The reaction O-[C3H9Si]* + Ru(EtCp)2 → O-Ru(EtCp)* + [C3H9Si]EtCp (Ru(EtCp)2 = bis(ethylcyclopentadienyl)ruthenium) at a full inhibitor layer of hexamethyldisilazane (bound by SiMe3(NHSiMe3) + H* → SiC3H9* + SiC3H11N; 2.8 per nm²), less one molecule per cell, on amorphous SiO2 with 4.1×10¹⁴ OH/cm² (1.45 nm² supercell) was studied in r2SCAN+rVV10 (remark: not checked against measurements; a higher saddle may lie on the way; from a constrained structure, not a true saddle; one patch of a glass that a learned potential made; the slab has a lower form), where its transition-state energy referenced to the reactants at infinite separation equals 2.99 eV and its ΔE‡ (from the adsorbed state) equals 3.73 eV. Within ωB97M-V//r2SCAN+rVV10, the reaction [C5H7O2]* + HfCl4 → Cl* + [C5H7O2]HfCl3 at a full inhibitor layer of acetylacetone (enol) (bound by Hacac + NH2* → C5H7O2* + NH3; 3.4 per nm²) on a-Si3N4 with an areal density of 4.3 per nm² for NH2 and 4.3 per nm² for NH (1.16 nm² supercell) (remark: not checked against measurements; its edge-sharing tetrahedra may be unusually reactive; one patch of a glass that a learned potential made; the slab has a lower form) is found to have a transition-state energy referenced to the reactants at infinite separation of 1.60 eV, a ΔE‡ (from the adsorbed state) of 3.03 eV, a ΔE_rxn (separated reactants → adsorbed products) of -1.86 eV and a reaction energy from the separated reactants to the separated products of -0.39 eV. Within ωB97M-V//r2SCAN+rVV10, the reaction O-H* + Ru(EtCp)2 → O-Ru(EtCp)* + EtCpH (Ru(EtCp)2 = bis(ethylcyclopentadienyl)ruthenium) at a full inhibitor layer of ethanol (bound by EtOH + OH* → C2H5O* + H2O; 5.9 per nm²) on amorphous HfO2 with 6.7×10¹⁴ OH/cm² (1.19 nm² supercell) (remark: not checked against measurements; from a constrained structure, not a true saddle; one patch of a glass that a learned potential made) is found to have a transition-state energy referenced to the reactants at infinite separation of 6.13 eV, a ΔE‡ (from the adsorbed state) of 7.05 eV and a change in transition-state energy due to the inhibitor (inhibited − uninhibited, most favorable site on each) of 5.22 eV. Within r2SCAN+rVV10, the reaction [C4H7O]* + Ru(dmbd)(CO)3 → [C4H7O]Ru(dmbd)(CO)2* + CO (Ru(dmbd)(CO)3 = tricarbonyl(2,3-dimethylbutadiene)ruthenium) at a full inhibitor layer of butanal (bound by butanal → C4H7O* + ½ H2; 3.8 per nm²), less one molecule per cell, on clean Ru(0001) (1.57 nm² supercell) (remark: not checked against measurements; a spectator ligand has slipped on or left its metal) is found to have a transition-state energy referenced to the reactants at infinite separation of -0.29 eV, a ΔE‡ (from the adsorbed state) of 0.92 eV and a ΔE_rxn (separated reactants → adsorbed products) of -0.42 eV. Within optB88-vdW//r2SCAN+rVV10, the reaction [C5H4N]* + HfI4 → I* + [C5H4N]HfI3* at a full inhibitor layer of pyridine (bound by pyridine → C5H4N* + ½ H2; 4.7 per nm²), less one molecule per cell, on clean W(110) (1.48 nm² supercell) (remark: not checked against measurements; from a constrained structure, not a true saddle; the top may be a constrained point on the way into the layer) is found to have a transition-state energy referenced to the reactants at infinite separation of 0.15 eV. Within HSE06-D3(BJ)//r2SCAN+rVV10, the reaction SiH4(g) → SiH3* + H* (dissociative adsorption) at the two atoms of one dimer (bare Ge and bare Ge) on otherwise Cl-covered Ge(001)-2×1 (2.56 nm² cell) (remark: r2SCAN+rVV10 missed its lab check on barriers) is found to have an apparent barrier referenced to separated reactants of -0.02 eV and a backward reaction barrier of 1.82 eV. Within r2SCAN+rVV10, the reaction RuCp2 → C10H9Ru* + H* (by C-H scission, with the H going to the surface's N; RuCp2 = bis(cyclopentadienyl)ruthenium) at a full inhibitor layer of acetylacetone (enol) (bound by Hacac → C5H7O2* + ½ H2; 3.4 per nm²), less one molecule per cell, on TiN (100), bare (1.78 nm² supercell) (remark: not checked against measurements) is found to have a transition-state energy referenced to the reactants at infinite separation of 1.73 eV, a ΔE‡ (from the adsorbed state) of 2.29 eV, a change in transition-state energy due to the inhibitor (inhibited − uninhibited, most favorable site on each) of 1.49 eV and a ΔE_rxn (separated reactants → adsorbed products) of 1.25 eV. Within rev-vdW-DF2//r2SCAN+rVV10, the reaction O-H* + MoO2Br2 → O-MoO2Br* + HBr on amorphous Al2O3 with 7.2×10¹⁴ OH/cm² (1.11 nm² supercell) (remark: r2SCAN+rVV10 missed its lab check on barriers; one patch of a glass that a learned potential made; other bonds change too; the slab has a lower form) is found to have a transition-state energy referenced to the reactants at infinite separation of -0.76 eV. Within rev-vdW-DF2 on r2SCAN+rVV10 geometries, the reaction Si-C + HF → Si-F + H-C of one molecule with one Si-C bond in hydrogenated amorphous silicon carbide (SiC:H) with 42% H (modelled as Si40C44H60) (lowest found in a search over such bonds) (remark: barely checked against measurements; the glass is a bond-switching model; probably about 0.2 eV too low, to judge by coupled cluster on molecules) is found to have a saddle-point energy (isolated molecule + pristine glass taken as zero) of 0.54 eV. Within rev-vdW-DF2 on r2SCAN+rVV10 geometries, the reaction Si-CH3 + H2O → Si-OH + CH4 of one molecule with one Si-CH3 bond in amorphous porous organosilicate (SiCOH) with a 2:3 molar ratio of methyl groups to silicon (Si27C18O45H54 structural model) (attack on Si bonded to 3 O and 1 C, cleaving one typical 1.84 Å bond to C that carries 3 H and 1 Si, at 111°, 111° and 111° to that bond) (remark: barely checked against measurements; the glass is a bond-switching model; probably about 0.2 eV too low, to judge by coupled cluster on molecules) is found to have a saddle-point energy (isolated molecule + pristine glass taken as zero) of 1.84 eV and an activation energy relative to the molecule's lowest-energy state next to the bond of 2.25 eV. The reaction Hf-O + NH3 → Hf-NH2 + H-O of one molecule with one Hf-O bond in amorphous phase of HfSiO4 (for a single typical 2.11 Å bond, target Hf 6-fold coordinated by O, leaving O attached to 1 Si and 2 Hf at 92° and 135° to the bond) was studied in r2SCAN+rVV10 (remark: barely checked against measurements; a learned potential made the glass; other bonds change too; probably about 0.2 eV too low, to judge by coupled cluster on molecules; the search is unsure in glasses with a metal; the attacked bond doesn't fully break), where its saddle-point energy (isolated molecule + pristine glass taken as zero) equals 1.49 eV and its activation energy relative to the molecule's lowest-energy state next to the bond equals 1.91 eV. Within HSE06-D3(BJ)//r2SCAN+rVV10, the reaction O-H* + HfCl4 → O-HfCl3* + HCl at a full inhibitor layer of aniline (bound by aniline + OH* → C6H6N* + H2O; 4.2 per nm²) on model native oxide of Cu: Cu2O(100), bridging OH coverage 5.6 per nm² (1.43 nm² supercell) (remark: not checked against measurements) is found to have a transition-state energy referenced to the reactants at infinite separation of 1.28 eV, a ΔE‡ (from the adsorbed state) of 1.83 eV, a change in transition-state energy due to the inhibitor (inhibited − uninhibited, most favorable site on each) of 2.21 eV, a ΔE_rxn (separated reactants → adsorbed products) of 1.16 eV and a reaction energy from the separated reactants to the separated products of 0.76 eV. The reaction HfCl4 → HfCl4* (between the inhibitors) at a full inhibitor layer of (dimethylamino)trimethylsilane (bound by SiMe3(NMe2) → SiC3H9* + C2H6N*; 1.3 per nm²) on clean (001) surface of C54-TiSi2 (1.57 nm² supercell) was studied in r2SCAN+rVV10 (remark: not checked against measurements; the inhibitors move aside, over an unknown barrier; the slab has a lower form; the top may be a constrained point on the way into the layer), where its transition-state energy referenced to the reactants at infinite separation equals -0.64 eV and its ΔE‡ (from the adsorbed state) equals 0.02 eV. Within r2SCAN+rVV10, the reaction MoO2Br2 → MoOBr2* + O* at a full inhibitor layer of acetylacetone (enol) (bound by Hacac → C5H7O2* + ½ H2; 3.3 per nm²) on clean Mo(110) (1.54 nm² supercell) (remark: not checked against measurements; the top may be a constrained point on the way into the layer) is found to have a transition-state energy referenced to the reactants at infinite separation of -0.38 eV and a change in transition-state energy due to the inhibitor (inhibited − uninhibited, most favorable site on each) of 5.19 eV. The reaction O-H* + HfCl4 → O-HfCl3* + HCl at a full inhibitor layer of ethanol (bound by EtOH + OH* → C2H5O* + H2O; 4.1 per nm²), less one molecule per cell, on amorphous TiO2 with 4.1×10¹⁴ OH/cm² (1.46 nm² supercell) was studied in r2SCAN+rVV10 (remark: not checked against measurements; from a constrained structure, not a true saddle; one patch of a glass that a learned potential made; the products lie above the transition state), where its transition-state energy referenced to the reactants at infinite separation equals -1.15 eV and its change in transition-state energy due to the inhibitor (inhibited − uninhibited, most favorable site on each) equals 0.32 eV. The reaction MoO2Cl2 → MoO2Cl* + Cl* on bare CoSi2(111), ending in a Si-Co-Si trilayer (1.10 nm² cell) was studied in RPBE//r2SCAN+rVV10 (remark: r2SCAN+rVV10 missed its lab check on barriers; a higher saddle may lie on the way; other bonds change too), where its transition-state energy referenced to the reactants at infinite separation equals -0.96 eV. Within r2SCAN+rVV10, the reaction Ga-O + H2O → Ga-OH + H-O of one molecule with one Ga-O bond in amorphous phase of Ga2O3 (3-bond average, typical sites) (remark: barely checked against measurements; a learned potential made the glass; probably about 0.2 eV too low, to judge by coupled cluster on molecules; the search is unsure in glasses with a metal; many such bonds gave no path; at some sites the attacked bond doesn't fully break) is found to have a saddle-point energy (isolated molecule + pristine glass taken as zero) of 1.29 eV.